First-principles data

Cr2As(001) surface [P4/nmm], 6.2 Å slab; PBEsol (remark: doubtful); average nearest-neighbor distance ⟨d_NN⟩ 2.474 angstrom; geometric slab thickness excluding atomic radii 3.826 angstrom; shortest nearest-neighbor distance 2.474 angstrom
CuGeSiP3(010) surface [Cm], 7.5 Å slab; PBEsol; surface formation energy 0.89 J m⁻²
niobium oxide dibromide (NbOBr2), In(Nb) in a sheet, 1/8 substitution; HISS+SOC; ionisation energy 6.58 eV
ZrTi3Mn2 [P4/mmm]; BEEF-vdW; DOS within ~0.4 eV of E_F 1.272 states/eV per atom
ScPdAu4, (010) film, about 9 Å thick (on the ordered crystal's own axes); PBEsol; lattice constant a 5.008 angstrom; b 5.035 angstrom; average nearest-neighbor distance ⟨d_NN⟩ 2.799 angstrom; thickness between the outermost atoms 7.112 angstrom
Mo4Cr9 [R-3m]; r²SCAN-L; DOS within ~0.4 eV of E_F 1.193 states/eV per atom
silver aluminate (AgAlO2), (100) film, ≈11 Å thick, Ag → Na substitution at the outermost Ag sites; PBEsol; average nearest-neighbor distance ⟨d_NN⟩ 1.859 angstrom; thickness between the outermost atoms 9.283 angstrom; distance from a substituent to the closest unsubstituted atom of the slab 2.147 angstrom
CaNi3CuB [P6/mmm], Co substituting for Cu, 1 in 6; HSE06 (remark: doubtful: it includes the strain energy of another functional's geometry); substitution energy 0.37 eV
NiAs-type scandium monotelluride(11-20) surface [P6_3/mmc], 18.2 Å slab; WC; calculated bandgap energy 0.00 eV
V3Ni [Pm-3n], In substituting for Ni, 1 in 8; r2SCAN; lattice constant a 4.676 angstrom; average distance from the dopant site to its 12 nearest neighbors 2.705 angstrom; relative change in volume per atom 2.629 %
Pt6Te7I [Pm], middle one of the dopant pairs; PET-MAD-S 1.6 (machine-learned potential); defect–defect interaction energy (negative if attractive) 0.031 eV
Y3N2 [R-3m]; r2SCAN; lattice constant a 3.488 angstrom; c 26.37 angstrom